TlFeF6 (R-3), neutral Li at an interstitial site, 32-atom cell, from the pure elements / LDA (remark: doubtful: it includes the strain energy of another functional's geometry) / E_form -3.99 eV
NbRh5Si (P4/mmm), neutral Rh on the Si site, 28-atom cell, from the pure elements / r2SCAN / E_form 5.03 eV